First-principles data

According to HSE06+D3, CB$_4$Cl$_6$O [R3m, rhombohedral] (under +4.5% shear between [0001] and [11-20]) has a calculated lowest direct band-gap energy E$_{dir}$ of 5.460 eV, a strain-induced change in total energy of 0.344 meV atom⁻¹ and a shear stress of 0.107 GPa.
At the r2SCAN level, HfIrSi (hafnium iridium silicide) [P-62m, hexagonal] (cell parameters taken from TiIrSi) shows an average DOS within approximately ±0.2 eV of the Fermi level of 0.393 states/eV per atom.
According to r2SCAN, TiNbSn$_2$As$_2$ (titanium niobium tin arsenide) [P4mm, tetragonal] has a mass density of 7.338 g/cm³, an average nearest-neighbor distance ⟨d$_{NN}$⟩ of 2.685 Å, a unit-cell parameter a of 3.833 Å, a lattice parameter c of 8.132 Å and an average nearest-neighbor distance at the 8-coordinate Sn site of 2.849 Å.
At the rVV10 level, C$_4$H$_6$N$_2$S$_2$Pb [Pmmn, orthorhombic] shows a compression modulus of 13 GPa.